| Formula | Symmetry | System | Method | Remark | Result |
|---|---|---|---|---|---|
| (001) orthorhombic Sn2Se3 surface | #62 | t_film = 14.3 Å | DFT-PBEsol | - | conduction band minimum below the vacuum level 4.82 eV |
| C15 TaV2 | #227 | substitutional antimony impurity at the vanadium site, substituted fraction x = 1/16 | DFT (r2SCAN) | - | ΔE_sub -0.75 eV |
| tetragonal Sc2MnAgC | #123 | - | DFT-PBEsol | not the ground state | DOS within ~0.4 eV of EF 0.805 states/eV per atom; spin polarization near the Fermi level -38.77 %; highest spin moment of any atom 1.449 μ_B |
| (110) wolframite-type ScTaO4 surface | #13 | t_film = 7.3 Å | DFT (LDA) | - | theoretical lowest direct band-gap energy E_dir 3.514 eV |
| (001) monoclinic Na3HoCl6 surface | #14 | t_film = 10.1 Å | hybrid DFT (HSE06) | - | highest spin moment of any atom 3.936 μ_B |
| Au3SnBi3 | R-3 | (10-11) surface, 13.6 Å film | MS-B86bl | - | E_vac − EF 3.90 eV |
| tetragonal MgAg12Sn3 | #123 | neutral missing silver atom (site 4 of 5), 32-atom host supercell | DFT (r2SCAN) | - | mean radial shift ⟨Δr⟩ of the defect's first neighbours (negative if inward) -0.035 Å; largest displacement magnitude among host-lattice atoms 0.107 Å |
| TiSi2C3 | P3m1 | neutral Si-on-C antisite (next to 1 Si and 3 Ti), 54-atom cell, from the pure elements | DFT (r2SCAN) | - | E_f 4.29 eV |